DFT results

1. hydrolytic cleavage of the silicon–germanium bond of the SiGe model compound SiH(OH)2-GeH3 facilitated by aqueous H3PO4, 3 extra explicit H2O, [etchant] = 1 M, associative pathway: ωB97M-V/SMD//B3LYP-D4 (remark: this method missed its lab check; ωB97M-V's barriers for Ge and SiGe are far above those from measured etch rates) gas-phase electronic contribution to ΔG‡ at 25 °C 2.6 kJ/mol, continuum solvation term of the activation Gibbs energy ΔG‡ at 25 °C 24.7 kJ/mol, zero-point energy contribution to the Gibbs free energy of activation at 25 °C 3.7 kJ/mol, finite-temperature enthalpy correction to the Gibbs free energy barrier (without ZPVE) at 25 °C -3.1 kJ/mol, entropy term (-TΔS) of the free energy barrier at 25 °C 59.4 kJ/mol
2. GeH(OH)2-GeH3 as a germanium cluster model, Ge-Ge bond oxidized by H2O2(aq) with NH3(aq), 3 additional explicit water molecules, 1 M preassociated etchant, stepwise oxidation: ωB97M-V/SMD//B3LYP-D4 (remark: this method missed its lab check; ωB97M-V's barriers for Ge and SiGe are far above those from measured etch rates) gas-phase electronic contribution to ΔG‡ at 25 °C 1.9 kJ/mol, continuum solvation term of the activation Gibbs energy ΔG‡ at 25 °C 36.1 kJ/mol, zero-point energy contribution to the Gibbs free energy of activation at 25 °C 10.2 kJ/mol, finite-temperature enthalpy correction to the Gibbs free energy barrier (without ZPVE) at 25 °C -3.5 kJ/mol, entropy term (-TΔS) of the free energy barrier at 25 °C 64.8 kJ/mol
3. the aqueous cleavage of the Si-Si bond of SiH2F-SiH3 (a cluster model of silicon) by acid hydrolysis with H3O⁺, 3 further explicit waters, etchant at 1 mol/L, associative path: ωB97M-V/SMD//B3LYP-D4 (remark: this method missed its lab check; probably too high, as the hydronium must stay beside the bond) gas-phase electronic contribution to ΔG‡ at 25 °C 214.6 kJ/mol, continuum solvation term of the activation Gibbs energy ΔG‡ at 25 °C -124.9 kJ/mol, zero-point energy contribution to the Gibbs free energy of activation at 25 °C 8.4 kJ/mol, finite-temperature enthalpy correction to the Gibbs free energy barrier (without ZPVE) at 25 °C -6.3 kJ/mol, entropy term (-TΔS) of the free energy barrier at 25 °C 62.7 kJ/mol
4. Zr–O bond cleavage in Zr(OH)3-OZr(OH)3 (a cluster model of ZrO2) by H3PO4 in aqueous solution, plus 4 explicit H2O, etchant conc. 1 M, route beginning with attachment of the incoming group to the metal: ωB97M-V/SMD//B3LYP-D4 (remark: this method missed its lab check; a lower path may exist; the metal has fewer neighbors than in many solids, so may react far more easily than its film; the metal may hold too few waters; ωB97M-V's barriers on metals are below measured ones; forms with a further bridge, which can be much lower, were left out) gas-phase electronic contribution to ΔG‡ at 25 °C 153.5 kJ/mol, continuum solvation term of the activation Gibbs energy ΔG‡ at 25 °C -100.7 kJ/mol, zero-point energy contribution to the Gibbs free energy of activation at 25 °C 2.9 kJ/mol, finite-temperature enthalpy correction to the Gibbs free energy barrier (without ZPVE) at 25 °C -3.1 kJ/mol, entropy term (-TΔS) of the free energy barrier at 25 °C 6.4 kJ/mol
5. the aqueous cleavage of the Si-Ge bond of SiH2(GeH3)-GeH3 (a cluster model of SiGe) by F⁻, 4 further explicit waters, etchant at 1 mol/L, associative path: ωB97M-V/SMD//B3LYP-D4 (remark: this method missed its lab check; ωB97M-V's barriers for Ge and SiGe are far above those from measured etch rates) gas-phase electronic contribution to ΔG‡ at 25 °C -25.7 kJ/mol, continuum solvation term of the activation Gibbs energy ΔG‡ at 25 °C 57.8 kJ/mol, zero-point energy contribution to the Gibbs free energy of activation at 25 °C -5.8 kJ/mol, finite-temperature enthalpy correction to the Gibbs free energy barrier (without ZPVE) at 25 °C 0.1 kJ/mol, entropy term (-TΔS) of the free energy barrier at 25 °C 51.8 kJ/mol
6. H3PO4-promoted hydrolysis by water of the Si-O bond of a Si(C2H5)(CH3)2-OSiH3 model cluster (silylated oxide or low-k film), aqueous, with 3 extra water molecules treated explicitly, 1 mol L⁻¹ etchant, direct pathway involving no adduct: ωB97M-V/SMD//B3LYP-D4 (remark: this method missed its lab check) gas-phase electronic contribution to ΔG‡ at 25 °C 52.0 kJ/mol, continuum solvation term of the activation Gibbs energy ΔG‡ at 25 °C -18.9 kJ/mol, zero-point energy contribution to the Gibbs free energy of activation at 25 °C 9.1 kJ/mol, finite-temperature enthalpy correction to the Gibbs free energy barrier (without ZPVE) at 25 °C -0.9 kJ/mol, entropy term (-TΔS) of the free energy barrier at 25 °C 57.6 kJ/mol
7. the aqueous cleavage of the Hf-N bond of Hf(OH)3-NHHf(OH)3 (a cluster model of the oxidised surface of a nitride of Hf) by HF, 3 further explicit waters, etchant at 1 mol/L, a path on which the metal first binds the new group: ωB97M-V/SMD//B3LYP-D4 (remark: this method missed its lab check; the metal has fewer neighbors than in many solids, so may react far more easily than its film; the metal may hold too few waters; ωB97M-V's barriers on metals are below measured ones; forms with a further bridge, which can be much lower, were left out) gas-phase electronic contribution to ΔG‡ at 25 °C 90.6 kJ/mol, continuum solvation term of the activation Gibbs energy ΔG‡ at 25 °C -30.0 kJ/mol, zero-point energy contribution to the Gibbs free energy of activation at 25 °C 1.3 kJ/mol, finite-temperature enthalpy correction to the Gibbs free energy barrier (without ZPVE) at 25 °C -3.3 kJ/mol, entropy term (-TΔS) of the free energy barrier at 25 °C 6.9 kJ/mol
8. OH⁻-induced cleavage of the Si-C bond of SiF3-CH2F in water (cluster model of an as-deposited or plasma-treated low-k film), 3 extra explicit H2O, [etchant] = 1 M, associative pathway: ωB97M-V/SMD//B3LYP-D4 (remark: this method missed its lab check) gas-phase electronic contribution to ΔG‡ at 25 °C 166.2 kJ/mol, continuum solvation term of the activation Gibbs energy ΔG‡ at 25 °C -22.8 kJ/mol, zero-point energy contribution to the Gibbs free energy of activation at 25 °C -11.6 kJ/mol, finite-temperature enthalpy correction to the Gibbs free energy barrier (without ZPVE) at 25 °C -3.4 kJ/mol, entropy term (-TΔS) of the free energy barrier at 25 °C 8.0 kJ/mol